First-principles data

The 193Ir Mössbauer spectrum of Y₆Ir₅Au [Immm] was studied in r²SCAN, where its mean isomer shift δ with respect to metallic iridium equals 1.50 mm/s.
The 193Ir Mössbauer spectrum of V₄Ir₅Zn [P4/mmm] was studied in r²SCAN, where its mean isomer shift δ with respect to metallic iridium equals 1.03 mm/s.
Within r²SCAN, the 193Ir Mössbauer spectrum of LaIr₄Se₈ [R3̄m] is found to have a mean isomer shift δ with respect to metallic iridium of -0.69 mm/s.
The 193Ir Mössbauer spectrum of MoIr5 [Cmmm] was studied in r²SCAN, where its mean isomer shift δ with respect to metallic iridium equals 0.35 mm/s.
The 193Ir Mössbauer spectrum of La4Ir4Ge3 [C2/c] was studied in r²SCAN, where its mean isomer shift δ with respect to metallic iridium equals 0.75 mm/s.
The 193Ir Mössbauer spectrum of MgMo2Ir3 [P4/mmm] was studied in r²SCAN, where its mean isomer shift δ with respect to metallic iridium equals 0.90 mm/s.
The 193Ir Mössbauer spectrum of Ti₅MnIr₆ [Immm] was studied in r²SCAN, where its mean isomer shift δ with respect to metallic iridium equals 1.15 mm/s.
Within r²SCAN, the 193Ir Mössbauer spectrum of Mg₂Ir₃In [Cmmm] is found to have a mean isomer shift δ with respect to metallic iridium of -0.81 mm/s.
Within r²SCAN, the 193Ir Mössbauer spectrum of Ba2Ir3 [Cmce] is found to have a mean isomer shift δ with respect to metallic iridium of 1.88 mm/s.
Within r²SCAN, the 193Ir Mössbauer spectrum of La2Ir4AlSi3 [P-4m2] is found to have a mean isomer shift δ with respect to metallic iridium of 0.69 mm/s.
The 193Ir Mössbauer spectrum of Y₂Ir₃CuAl₄ [P4̄m2] was studied in r²SCAN, where its mean isomer shift δ with respect to metallic iridium equals 1.49 mm/s.
The 193Ir Mössbauer spectrum of La₃IrIn [Cm] was studied in r²SCAN, where its mean isomer shift δ with respect to metallic iridium equals 2.88 mm/s.
The 193Ir Mössbauer spectrum of Ce₂Ir₅B₂ [R3̄m] was studied in r²SCAN, where its mean isomer shift δ with respect to metallic iridium equals 0.42 mm/s.
Within r²SCAN, the 193Ir Mössbauer spectrum of NiIr₂Pt [P4mm] is found to have a mean isomer shift δ with respect to metallic iridium of 0.13 mm/s.
Within r²SCAN, the 193Ir Mössbauer spectrum of Ra₄CmIr₃O₁₂ [C2/m] is found to have a mean isomer shift δ with respect to metallic iridium of -0.65 mm/s.
The 193Ir Mössbauer spectrum of Zr₂RuIr₃Si₄ [P4̄m2] was studied in r²SCAN, where its mean isomer shift δ with respect to metallic iridium equals 1.06 mm/s.
Within r²SCAN, the 193Ir Mössbauer spectrum of CrCoIr3 [P-1] is found to have a mean isomer shift δ with respect to metallic iridium of 0.72 mm/s.
Within r²SCAN, the 193Ir Mössbauer spectrum of Ta₄Ir₅Al [Pmmm] is found to have a mean isomer shift δ with respect to metallic iridium of 0.75 mm/s.
The 193Ir Mössbauer spectrum of BaIr₂Ge₂ [P2₁/c] was studied in r²SCAN, where its mean isomer shift δ with respect to metallic iridium equals -0.12 mm/s.
Within r²SCAN, the 193Ir Mössbauer spectrum of ScMgIr [P6̄2m] is found to have a mean isomer shift δ with respect to metallic iridium of 2.20 mm/s.
Within r²SCAN, the 193Ir Mössbauer spectrum of NiRh2Ir8 [C2/m] is found to have a mean isomer shift δ with respect to metallic iridium of 0.30 mm/s.
The 193Ir Mössbauer spectrum of Cr₂RuIr₅ [Amm2] was studied in r²SCAN, where its mean isomer shift δ with respect to metallic iridium equals 0.79 mm/s.
Within r²SCAN, the 193Ir Mössbauer spectrum of Hf₈NiIr₃ [C222] is found to have a mean isomer shift δ with respect to metallic iridium of 2.42 mm/s.
The 193Ir Mössbauer spectrum of Mg₆Ir₇Al₁₆ [Fm3̄m] was studied in r²SCAN, where its mean isomer shift δ with respect to metallic iridium equals 0.91 mm/s.